DFT results

Y4Nb3O12(AsO4) (space group P2) was studied in r2SCAN+rVV10, where its density equals 5.52 g/cm³, its energy above competing phases equals 1 meV/atom and its cohesive energy equals 6.90 eV/atom.
Within r2SCAN meta-GGA, Pd4PtZnSe (space group P4/mmm) is found to have a net magnetic moment of 0.00 μB/atom.